| Compound | System | Functional | Shortest Cu-Mo distance [Å] | Bader charge of the Cu solute [e] | Expansion normal to the boundary, relative to the clean one [Å] |
|---|---|---|---|---|---|
| Cu-decorated (001) Σ5 twist GB in BCC Mo | taking the place of molybdenum atoms, 1.01 solute atoms per square nanometre | DFT (r2SCAN) | 2.53 | -0.55 | -0.03 |